Crystal & Symmetry & Case & Functional & Remark & Formation energy from the elements [eV/atom] \\
\hline
Ba2Ir3RhGa10 & Cm & - & DFT (PBEsol) & - & -0.5 \\
Li$_{4}$S$_{3}$OH$_{4}$ & Pm & - & DFT (PBEsol) & - & -1.0 \\
NbCr & Pm-3m & - & rVV10 & - & 0.0 \\
SrLaGaO$_{4}$ & I4mm & - & GAM & doubtful: it includes the strain energy of another functional's geometry & -2.4 \\
In3Bi3TeSe5 & Cm & - & DFT (PBEsol) & - & -0.3 \\
CoCrP$_{2}$ & P2$_{1}$/m & - & PET-OMat-S (machine-learned potential) & - & -0.6 \\
YNi$_{4}$ZnSn$_{2}$ & R$\bar{3}$m & - & hybrid DFT (HSE06) & doubtful: it includes the strain energy of another functional's geometry & -0.4 \\
FeTaNbS$_{6}$ & P1 & - & PET-OMat-S+D3(BJ) (machine-learned potential) & - & -1.0 \\
BeZn$_{3}$Se$_{2}$S$_{2}$ & Cmm2 & - & PET-MAD-S 1.6 (machine-learned potential) & - & -1.0 \\
Sc$_{4}$ZrAg$_{5}$ & P4/mmm & - & r²SCAN+D3(BJ)-ATM & - & -0.2 \\
CaYAgS$_{3}$ & P2$_{1}$/m & - & DFT (PBEsol) & - & -1.6 \\
Pb$_{5}$GeSe$_{6}$ & P$\bar{6}$2m & - & DFT (PBEsol) & - & -0.4 \\
Zr$_{6}$MnZn$_{5}$ & Immm & - & hybrid DFT (HSE06) & doubtful: it includes the strain energy of another functional's geometry & -0.2 \\
HfPt$_{2}$S$_{3}$Se$_{3}$ & Cm & - & SCAN+rVV10 & doubtful: it includes the strain energy of another functional's geometry & -0.8 \\
Ba2MnSi3 & Fmmm & - & SevenNet-0 (machine-learned potential) & - & -0.3 \\
HfTaTi$_{2}$Se$_{8}$ & C2/m & free-standing 2D crystal, 1L nanosheet & r²SCAN+D3(BJ) & - & -1.2 \\
Ta$_{2}$WCo$_{12}$ & I4/m & - & MS0 & doubtful: it includes the strain energy of another functional's geometry & -0.1 \\
YBiO$_{4}$ & P2/c & - & DFT (LDA) & doubtful: it includes the strain energy of another functional's geometry & -2.4 \\
MgPb$_{2}$S$_{3}$ & Immm & - & MACE-MPA-0 (machine-learned potential) & - & -0.8 \\
Li$_{4}$Sr$_{4}$Bi$_{3}$Sb & I4mm & - & DFT (r2SCAN) & - & -1.0 \\
HfIr$_{2}$In & I4/mmm & - & PET-MAD-S 1.6 (machine-learned potential) & - & -0.7 \\
LaRh2 & P63/mmc & - & MS-B86bl & doubtful: it includes the strain energy of another functional's geometry & -0.6 \\
Ru$_{4}$Au$_{5}$ & I4/mmm & - & hybrid DFT (HSE06) & - & 0.4 \\
GeC$_{7}$ & Cm & - & AM05 & doubtful: it includes the strain energy of another functional's geometry & 0.7 \\
Ge$_{2}$SbAsF$_{10}$ & P1 & - & SCAN & doubtful: it includes the strain energy of another functional's geometry & -2.3 \\
Rh$_{3}$Cu$_{5}$ & Cmmm & - & SevenNet-l3i5 (machine-learned potential) & - & 0.1 \\
Ca2Ag3In2 & C2/m & - & DFT (PBEsol) & - & -0.3 \\
NaLi$_{2}$Lu$_{3}$Rh$_{3}$Sb$_{3}$ & Imm2 & - & AM05 & doubtful: it includes the strain energy of another functional's geometry & -0.7 \\
Rb$_{2}$KAs & P6$_{3}$/mmc & - & rMS-RPBEl & doubtful: it includes the strain energy of another functional's geometry & -0.2 \\
NbW$_{3}$Pt$_{2}$Al$_{6}$ & R3m & - & revTPSS & doubtful: it includes the strain energy of another functional's geometry & -0.4 \\
CsHgBrICl & P2$_{1}$/m & - & DFT (PBEsol) & - & -1.1 \\
BaRhPdSb$_{2}$ & P4/nmm & - & r²SCAN+D3(BJ)+SOC & doubtful: it includes the strain energy of another functional's geometry & -0.8 \\